First-principles data

PET-OMat-S (machine-learned potential) gives MgHg$_3$SeTe$_3$ (R3m) (-0.8% biaxial strain in the (0001) plane) (remark: without LO-TO splitting) a highest zone-center phonon frequency of 250 cm-1.
r2SCAN predicts that HfTiZn$_2$ (P4mm) (on the lattice of HfTiAg2) (remark: doubtful: differences from other cells or methods may come from unequal k-meshes, smearings or other settings; without LO-TO splitting) has a highest zone-center phonon frequency of 230 cm-1.
r2SCAN predicts that L12 Ni$_3$Fe (-2% uniaxial strain along [110]) (remark: without LO-TO splitting) has a highest zone-center phonon frequency of 306 cm-1.
HSE06 gives Ir$_2$NiGa (P4/mmm) (remark: without LO-TO splitting) a highest zone-center phonon frequency of 263 cm-1.